Simulation summary

1. AuRhF6 (space group R-3, No. 148): r²SCAN depth of the other spin channel's band edge below the valence band maximum 0.08 eV, E_CBM(opposite spin) − E_CBM 1.71 eV
2. barysilite (Pb8MnSi6O21): r2SCAN+U depth of the other spin channel's band edge below the valence band maximum 0.63 eV, E_CBM(opposite spin) − E_CBM 0.01 eV
3. CsTlWBr6 (space group P-31c): r2SCAN+U+rVV10 depth of the other spin channel's band edge below the valence band maximum 0.70 eV, E_CBM(opposite spin) − E_CBM 1.11 eV
4. GeNb3(PO4)6 (space group R3, No. 146): r²SCAN depth of the other spin channel's band edge below the valence band maximum 3.56 eV, E_CBM(opposite spin) − E_CBM 0.20 eV
5. CoPaF6 (space group R-3, No. 148): r2SCAN+U depth of the other spin channel's band edge below the valence band maximum 2.85 eV, E_CBM(opposite spin) − E_CBM 0.57 eV
6. Cu2ScCrO4 (space group P-3m1): r2SCAN+U depth of the other spin channel's band edge below the valence band maximum 0.08 eV, E_CBM(opposite spin) − E_CBM 0.53 eV
7. MgP3O9 (space group Cc, No. 9): r²SCAN depth of the other spin channel's band edge below the valence band maximum 0.11 eV, E_CBM(opposite spin) − E_CBM 6.12 eV
8. C12H12EuNaO12 (space group C2221, No. 20): r2SCAN+rVV10 depth of the other spin channel's band edge below the valence band maximum 0.00 eV, E_CBM(opposite spin) − E_CBM 2.67 eV